Computed values

Within r2SCAN, Cu2Sc2O5 [#33] is found to have a Pugh's ratio B/G of 2.30, a longitudinal speed of sound of 7.10 km/s, a vt of 3.73 km/s, a mean sound velocity vm of 4.17 km/s, a Debye characteristic temperature of 554 K and a minimum lattice contribution to the thermal conductivity of 1.6 W/(m·K).
Within r2SCAN, MoNi [Cmcm] is found to have a nearest-neighbour Ni–Ni distance of 2.42 Å and a nearest-neighbour Mo–Mo distance of 2.56 Å.
C28H26Cu2N6S4 [#2] was studied in r²SCAN+rVV10, where its hole eff. mass (c direction) equals 1.1 m_0.
Within r²SCAN+rVV10, rock-salt PbSe [Fm-3m] is found to have a stiffness coefficient c11 of 138 GPa, a stiffness coefficient c12 of 12.4 GPa and a stiffness coefficient c44 of 17.9 GPa. Measurements on it find a C11 of 124 GPa (cubic), a C12 of 19.3 GPa (rock salt, 298 K) and a C44 of 16.42 GPa (rock salt, 195.8 K).
Within r²SCAN+U, MnSbF4 [#141] is found to have an electron eff. mass (ab plane) of 0.77 m_0 and a me*[001] of 10 m_0.
BaSr2Eu2Cl10 [#139] was studied in r²SCAN+rVV10, where its mean net atomic charge of Ba from Bader analysis equals 1.61 e, its mean net atomic charge of Sr from Bader analysis equals 1.65 e, its mean net atomic charge of Eu from Bader analysis equals 1.62 e and its mean net atomic charge of Cl from Bader analysis equals -0.82 e.
ZrRhAu2 [#119] was studied in r2SCAN, where its interband imaginary permittivity ε″ at 0.5 eV equals 0.45, its interband imaginary permittivity ε″ at 0.75 eV equals 1.4, its interband imaginary permittivity ε″ at 1 eV equals 6.4, its interband imaginary permittivity ε″ at 1.25 eV equals 14, its interband imaginary permittivity ε″ at 1.5 eV equals 29 and its interband imaginary permittivity ε″ at 2 eV equals 25.
Within r²SCAN+U, Pb5MnSb2O11 [Cmcm] is found to have a mean Pb Bader volume of 22.7 Å3, a mean Mn Bader volume of 10.6 Å3, a mean Sb Bader volume of 9.2 Å3 and a mean O Bader volume of 13.4 Å3.
Within r2SCAN, V3Mo [Fm-3m] is found to have a 3d orbital population per V atom (occupied states) of 3.9, a barycentre of the filled part of the V 3d band referenced to the Fermi energy of -1.47 eV, a 4d orbital population per Mo atom (occupied states) of 5.5 and a barycentre of the filled part of the Mo 4d band referenced to the Fermi energy of -2.19 eV.
Within r2SCAN, Sc6In2N [#225] is found to have an optical reflectivity R at 450 nm of 46 %, an optical reflectivity R at 550 nm of 42 %, an optical reflectivity R at 633 nm of 50 % and an optical reflectivity R at 650 nm of 49 %.
Within r2SCAN, RbNaMoO4 [#11] is found to have a minimum Mo–O interatomic distance of 1.76 Å, a minimum Na–O interatomic distance of 2.34 Å and a minimum Rb–O interatomic distance of 2.77 Å.
K3NpSb2Se6 [#12] was studied in r²SCAN+rVV10, where its electron mass parallel to the a-axis equals 0.47 m_0, its electron m* (∥ b) equals 0.48 m_0 and its effective electron mass along c* equals 11 m_0.